Simulation summary

compound	system	method	remark	initial-state Zn 1s binding-energy shift (relative to its element's mean in the defect-free film) [eV]	initial-state Zn 1s binding-energy shift (relative to the same atom without the defect) [eV]
low-density a-InGaZnO4 (ρ = 5.53 g/cm³)	Zn atom (with a share of the trapped electrons; neighbours O at 1.99, 2.02 and 2.15 Å; nearest metal Ga at 2.44 Å; 2.67 Å from the defect) at an O vacancy holding one H (charge -1; as H on metal; the missing O was bonded to 2 In and 1 Zn; nearest metals In at 2.0 Å, In at 2.1 Å, Zn at 2.7 Å, Zn at 3.5 Å and In at 3.6 Å)	r2SCAN meta-GGA	not checked against measurements; a learned potential made the glass; it may ionize in a larger cell; metals trap two of the electrons, and in HSE06 such forms are almost never as stable as charge +1; without the cell's charged background, about 0.2 eV higher per unit of positive charge; with the core hole its sign may differ	0.57	0.90